Calculated properties

GeSi3 (space group P-4m2), Ir on Ge's site, an ordered alloy by HSE06 → closest iridium–silicon distance, charge state 0 2.31 angstrom, off-centre displacement of the Ir atom at charge 0 0.05 angstrom, closest iridium–silicon distance, charge state -1 2.29 angstrom, off-centre displacement of the Ir atom at charge -1 0.06 angstrom